Calculations on Cl_F in a sheet of ZrP2O6F2 (1 in 6) with TM (remark: doubtful) yield an electron affinity (EA) of 3.36 eV.
Calculations on CaLa2Cu2O6 (101) [I4/mmm] (7.4 Å film) with r²SCAN+D3(BJ) yield a surface energy per unit area of 1.34 J/m2.
With DFT (LDA), we obtain for In_Al (site 1 of 2) in Co2NiCuAl4 [Amm2] (1 in 16) a DOS near EF (about ±0.4 eV) of 0.514 states/eV per atom.
With DFT (PBEsol), we obtain for Ne_i⁰ in La2HfZrPt2 [C2/c] (24-atom cell, from the pure elements) an E_form of 1.91 eV.
Calculations on Sc3PdPt2Sn3 [P-62m] with DFT (PBEsol) (remark: doubtful: the cell and its end members may not have kept one structure) yield an E_mix (ref. ScPtSn and ScPdSn, both P-62m) of -7.876 meV per atom.
Calculations on Ag_Cu⁰ in AgCuS6 [P-1] (32-atom cell, from the pure elements) with r²SCAN+D3(BJ) yield an E_form of 0.37 eV.
Calculations on a 2D form of WMoSSe3 [P2/m] (2 layers) with optB88-vdW yield an electron affinity (EA) of 4.12 eV.
Calculations on Ag2CuInSe4 (100) [I-42m] (3.6 Å film) with hybrid DFT (HSE06) (remark: doubtful: this k-mesh is coarse for a metal) yield an ionization potential (IP) of 6.25 eV.